DFT results

At the r2SCAN+rVV10 level, Re$_{4}$Xe$_{3}$O$_{10}$F$_{14}$ [P$\bar{1}$] shows a splitting of the top two valence bands of 0.37 eV.